Within LDA, HgZnSn2Sb4 (I-4) (remark: doubtful: it includes the strain energy of another functional's geometry) is found to have an energy of formation of 0.03 eV/atom.
Within PBEsol, the (10-10) surface of Zr3IrNi2Zn3 (P-62m) (18.3 Å film) is found to have a work function of 3.88 eV.
Within HSE06, the (100) surface of Au2 In7 Sr3 (C2/m) (10.0 Å film) is found to have a work function of 3.42 eV.
The neutral point defect v_Sn in Ag1 Cu1 Hg1 Sn1 Te4 (I-4) (32-atom cell, from the pure elements) was studied in r2SCAN+rVV10, where its defect formation energy equals 2.23 eV.
The point defect Sn_As (site 4 of 6) in Al4 As6 B1 In1 (P3m1) (1 in 24) was studied in HSE06 (remark: doubtful), where its net spin moment of the cell equals 0.000 μB and its largest spin moment on one atom equals 0.001 μB.
Within PBEsol, Ag8 In2 Sn1 (C2/m) is found to have a bulk modulus of 100 GPa.
The point defect Co_Fe (4-fold site) in B2 Fe3 (P4/mbm) (1 in 24) was studied in r2SCAN, where its substitution energy equals 0.04 eV.
Within HSE06, P substituting for O (site 3 of 7) in Al2Ti2GeO9 (C2/m) (1 in 18) is found to have a calculated gap between filled and empty levels of 0.000 eV.